Calculated properties

formula; symmetry; case; functional; remark; isotropic hyperfine coupling constant of ¹⁷⁷Hf [MHz]; axial part (A∥ − A_iso)/2 of the ¹⁷⁷Hf hyperfine tensor [MHz]
baddeleyite-type HfO2; -; complex of a substitutional yttrium impurity at the hafnium site and a substitutional nitrogen impurity at the oxygen site, charge +3, spin 1/2, on the O site with 3 Hf at a mean 2.08 Å, about C1 symmetry, nucleus: Hf with 7 O at 2.03 to 2.49 Å, 3.41 Å from the atom with the most spin; DD-PBE0 on HSE06 geometries; the isotropic part lacks core polarization; 7.56; 1.19
hafnium zirconium oxide (HfZrO4); Pc; complex of a substitutional yttrium impurity at the hafnium site and a substitutional titanium impurity at the hafnium site, polar orthorhombic phase, Hf and Zr in alternate (001) planes, charge 0, spin 1/2, about C1 symmetry, nucleus: Hf with 7 O at 2.09 to 2.21 Å, 2.13 Å from the atom with the most spin; PBEsol on HSE06 geometries; "hardly checked against measurements for such a metal; a lower, rearranged state exists; the isotropic part lacks core polarization"; -14.3; -0.34